DFT results

HSE12s gives an iridium dopant on a platinum site (4-fold site) in tetragonal Y2FePt3Ge4 (space group P-4m2, no. 115) (site fraction 1/12) a DOS within ~0.4 eV of EF of 0.345 states/eV per atom.
DFT-LDA gives a zinc dopant on a gallium site (site 1 of 3) in monoclinic Ga3AlN3P (space group Pm, no. 6) (site fraction 1/12) a calculated HOMO-LUMO gap of 0.000 eV.
DFT (PBEsol) gives the (001) surface of ScAu3 (space group Pmmn) (5.0 Å film) (remark: doubtful) a DOS within ~0.2 eV of EF of 0.503 states/eV per atom.
r2SCAN meta-GGA predicts that tetragonal HfZr4Zn5 (space group P4/mmm, no. 123) has a DOS within ~0.4 eV of EF of 0.427 states/eV per atom.
r2SCAN meta-GGA predicts that tetragonal FeCoNi2Pt4 (space group I4/mmm, no. 139) has a total magnetic moment per atom of 1.1 Bohr magnetons per atom.
r²SCAN+D3(BJ) predicts that monoclinic In2Ga6Se7S (space group Cm, no. 8) has a volume of 26 A^3/atom.
PET-MAD-S 1.6 (machine-learned potential) predicts that an indium dopant on a tungsten site (6-fold site) in monoclinic pentatungsten trisilicide (space group C2/c, no. 15) (site fraction 1/20) has a ΔE_sub of 3.1 eV.
TASK gives a free-standing 2D crystal of In2Ga4Te3S3 (remark: doubtful) an ionization potential (IP) of 5.8 eV.
r2SCAN meta-GGA gives orthorhombic ZrRuIrRh (space group Pmmm, no. 47) a density of 13.19 g/cc, a ⟨dNN⟩ of 2.774 Å, an average distance from Ir to its 12 nearest neighbors of 2.789 Å and an average distance from Rh to its 12 nearest neighbors of 2.789 Å.
r2SCAN meta-GGA gives a neutral vacancy on the zirconium sublattice (site 1 of 2) in monoclinic Zr2InS4 (space group P2/m, no. 10) (28 atoms per supercell) a DOS within ~0.4 eV of EF of 0.029 states/eV per atom.
r2SCAN meta-GGA predicts that the (11-20) trigonal ZnBi2O6 surface (space group P-31m, no. 162) (film thickness 8.2 Å) has an ionization potential (IP) of 8.0 eV.
HSE12 gives the (001) monoclinic dipotassium hexabromoosmate surface (space group C2/m, no. 12) (film thickness 17.8 Å) an ionization potential (IP) of 6.3 eV.
DFT (PBEsol) predicts that a neutral vacancy on the boron sublattice (site 3 of 3) in orthorhombic NbW2MoB4 (space group Amm2, no. 38) (supercell size: 24 atoms, reference: pure elements) has an E_f of 1.4 eV.
GFN1-xTB (tight binding) predicts that a neutral Si vacancy (site 5 of 6) in GeSi5 (space group C2) (48-atom cell) has a calculated HOMO-LUMO gap of 0.000 eV.
HSE06 hybrid DFT predicts that a neutral Nb-on-Al antisite (next to 6 Al and 6 Nb) in TiNbAlN (space group P-6m2) (32-atom cell) has a DOS within ~0.4 eV of EF of 0.359 states/eV per atom.
r2SCAN meta-GGA gives a ruthenium dopant on a zirconium site in monoclinic zirconium oxide (6.25% Ru substitution) a calculated HOMO-LUMO gap of 0.737 eV.
DFT (PBEsol) predicts that the (11-20) surface of CoNi3Cu3 (space group R3m) (4.9 Å film) has a total magnetic moment per atom of 0.5 Bohr magnetons per atom.
r²SCAN+SOC predicts that a niobium dopant on a tantalum site in orthorhombic Ti2TaSi6 (space group C222, no. 21) (site fraction 1/4) has a DOS within ~0.4 eV of EF of 0.296 states/eV per atom.
PBEsol+DMFT predicts that orthorhombic ScZnRhO4 (space group Imma, no. 74) has a largest long-lived d-shell local moment in the paramagnetic state of 0.000 μB and a largest unscreened (instantaneous) d-shell local moment of 1.024 μB.
r2SCAN meta-GGA predicts that the (100) surface of EuGa2Al2 (space group I4/mmm) (6.3 Å film) has a vacuum work function of 4.1 eV.
DFT (PBEsol) gives the (101) tetragonal VCo4Al5 surface (space group P4/mmm, no. 123) (film thickness 11.0 Å) a total magnetic moment per atom of 0.2 Bohr magnetons per atom.
HSE06 hybrid DFT predicts that the (100) tetragonal SrAg4 surface (space group I4/mmm, no. 139) (film thickness 6.4 Å) (remark: doubtful) has a DOS within ~0.2 eV of EF of 0.311 states/eV per atom.
vdW-DF2 gives an arsenic dopant on a sulfur site (site 1 of 8) in trigonal Hf2ZrNbS8 (space group P3m1, no. 156) (site fraction 1/24) a DOS within ~0.4 eV of EF of 0.309 states/eV per atom.
v2-sregTM gives the (001) surface of Nb2VC2 (space group C2/m) (22.1 Å film) a DOS within ~0.2 eV of EF of 0.536 states/eV per atom.
r2SCAN meta-GGA gives the (311) surface of Ta (space group Im-3m) (3.5 Å film) a surface energy γ of 2.9 J/m2. When Ta (Im-3m) is measured, the mean surface energy is 2.5 J/m² (solid-vapor, at the melting point).
HSE06 hybrid DFT gives a neutral sulfur-on-selenium antisite defect (site 2 of 3) in rhombohedral Mg2Pb5S4Se3 (space group R3m, no. 160) (42 atoms per supercell) a calculated largest Eg near the Fermi energy of 0.829 eV and a calculated HOMO-LUMO gap of 0.829 eV.
DFT (PBEsol) gives TiNbGe (space group I4/mmm) a DOS within ~0.4 eV of EF of 0.594 states/eV per atom.
HSE06 hybrid DFT predicts that a neutral vacancy on the tantalum sublattice in monoclinic TiTa2VSi8 (space group C2, no. 5) (36 atoms per supercell) has a DOS within ~0.4 eV of EF of 0.288 states/eV per atom.
DFT (PBEsol) gives the (110) tetragonal WTiO4 surface (space group I4_1md, no. 109) (film thickness 11.9 Å) a vacuum work function of 4.8 eV.
DFT-LDA gives tetragonal Hf2SnGeO8 (space group I-4m2, no. 119) a conduction-band effective mass of 0.43 m0.
PET-OMAD-S (machine-learned potential) predicts that triclinic Ta9Re2Si16 (space group P1, no. 1) (small pair separation) has a pairwise interaction energy ΔE_int (positive = repulsive) of -0.638 eV.
WC gives a neutral vacancy on the titanium sublattice (6-fold site) in rhombohedral Ti3Nb2Al2C3 (space group R-3m, no. 166) (40 atoms per supercell) a DOS within ~0.4 eV of EF of 0.342 states/eV per atom.